With PBEsol, we obtain for neutral sodium on the bismuth site in sodium bismuth sulfide (R-3m, No. 166) (28 atoms per supercell) an avg. 1NN radial relaxation around the defect (+ outward, − inward) of 0.081 Å and a greatest distance moved by any host atom of 0.113 Å.
Calculations on a neutral titanium vacancy defect (site 2 of 2) in NbTi3O8 (Cmmm, No. 65) (24 atoms per supercell) with r2SCAN yield an avg. 1NN radial relaxation around the defect (+ outward, − inward) of 0.136 Å and a greatest distance moved by any host atom of 0.186 Å.
With r2SCAN, we obtain for a neutral carbon vacancy defect in Hf4CN3 (Pm-3m, No. 221) (32 atoms per supercell) an avg. 1NN radial relaxation around the defect (+ outward, − inward) of 0.056 Å and a greatest distance moved by any host atom of 0.056 Å.
With PBEsol, we obtain for a neutral nitrogen vacancy defect (next to 2 Sc and 4 Y) in Y3Sc4GaN8 (Pmmm, No. 47) (32 atoms per supercell) an avg. 1NN radial relaxation around the defect (+ outward, − inward) of 0.060 Å and a greatest distance moved by any host atom of 0.159 Å.
With PBE+D3(BJ), we obtain for a neutral aluminum vacancy defect (site 2 of 3) in Ga5Al3Se6S2 (P3m1, No. 156) (48 atoms per supercell) an avg. 1NN radial relaxation around the defect (+ outward, − inward) of -0.673 Å and a greatest distance moved by any host atom of 1.257 Å.
Calculations on a neutral hafnium vacancy defect in HfTiIr2Si4 (Pm, No. 6) (32 atoms per supercell) with r2SCAN yield an avg. 1NN radial relaxation around the defect (+ outward, − inward) of -0.132 Å and a greatest distance moved by any host atom of 0.337 Å.
With r2SCAN, we obtain for a neutral tin vacancy defect (site 2 of 3) in ordered Sn0.375Si0.125Ge0.5 (Cm, No. 8) (32 atoms per supercell) an avg. 1NN radial relaxation around the defect (+ outward, − inward) of -0.204 Å and a greatest distance moved by any host atom of 0.580 Å.
With LDA, we obtain for neutral zinc on the indium site in ScZnInO4 (R3m, No. 160) (28 atoms per supercell) an avg. 1NN radial relaxation around the defect (+ outward, − inward) of -0.038 Å and a greatest distance moved by any host atom of 0.079 Å.